Pt₂Ru₂Ni (I4/mmm) / DFT (r2SCAN) / electric field gradient Vzz at Pt: 7.44 ×10²¹ V/m² / EFG asymmetry (Pt): 0.00
C₆H₅K₂NaO₇ (P-1), F_O, Wyckoff 2i, at 0.41 0.09 0.2 in direct coordinates / r2SCAN+rVV10 with HSE06 band edges (remark: further charges may be stable) / E(+1/-1) - E_VBM: 2.75 eV / E_CBM - E(+1/-1): 3.49 eV
Cr₂TiB₄ (Immm) / r2SCAN + spin-orbit coupling / magneto-crystalline anisotropy energy density K_MCA: 0.12 MJ/m³ / MAE: 0.022 meV per magnetic atom
Sr₂ZnO₆H₆ (P2₁/c), holes / r2SCAN + spin-orbit coupling (remark: The holes are so heavy that they may hop rather than move in bands, which the calculation assumes) / maximum power factor divided by relaxation time at 600 K: 8.9 ×10¹⁰ W/(m K² s) / maximum power factor divided by relaxation time at 900 K: 7.5 ×10¹⁰ W/(m K² s)
LaCu7O12 (Im-3), at 300 K / DFT (r2SCAN) / κL: 19 W/(m·K) / lattice thermal conductivity at a grain size of 100 nm: 8.9 W/(m·K) / phononic thermal diffusivity: 5.8 mm²/s
Bi₄GeTe₆S (P-3m1), n-type carriers / HSE06 + spin-orbit coupling / maximum power factor divided by relaxation time at 600 K with a Seebeck coefficient magnitude of at least 100 μV/K: 5.2 ×10¹⁰ W/(m K² s) / maximum power factor divided by relaxation time at 900 K with a Seebeck coefficient magnitude of at least 100 μV/K: 12 ×10¹⁰ W/(m K² s)
TiTaP₃O₁₂ (R3c), at T = 300 K / DFT (r2SCAN) / a-axis lattice thermal conductivity: 1.6 W/(m·K) / lattice thermal conductivity along the b axis: 1.6 W/(m·K) / lattice part of the thermal conductivity along c: 1.3 W/(m·K)
V₅Ba₅O₁₄ (C2/m) / r2SCAN+U shifted to the HSE06 gap / refractive index n (λ = 589 nm): 0.97 / Δn(589 nm): 0.779
Bi₂Ge₃Te₆ (R-3m) / r2SCAN + spin-orbit coupling (remark: The undoped crystal's own electrons and holes change the coefficient by 10 μV/K or more up to 10¹⁸ per cm³ at 300 K, up to 10²⁰ at 600 K and up to 10²⁰ at 900 K, and the second set's often at heavier doping and lower temperature too. Those values hang on the gap, and on giving electrons and holes the same relaxation time. r2SCAN usually makes a gap too narrow. HSE06 gives these bands a gap of 0.19 eV) / undoped Seebeck coefficient at 600 K: 145 μV K⁻¹ / undoped Seebeck coefficient at 900 K: 107 μV K⁻¹
In9GaBi2 (P4/mmm) / DFT (r2SCAN) / energy above the convex hull: 90 meV/atom
Ga₄PtRh (I4₁/amd) / DFT (r2SCAN) / electric field gradient Vzz at Pt: 0.52 ×10²¹ V/m² / EFG asymmetry (Pt): 0.00
2H-LiNbS2 (P63/mmc) / r2SCAN + spin-orbit coupling (remark: The undoped crystal's own electrons and holes change the coefficient by 10 μV/K or more up to 10¹⁸ per cm³ at 900 K, and the second set's often at heavier doping and lower temperature too. Those values hang on the gap, and on giving electrons and holes the same relaxation time. r2SCAN usually makes a gap too narrow. HSE06 gives these bands a gap of 1.14 eV) / Seebeck coefficient Sc of the undoped material at 600 K: -167 μV K⁻¹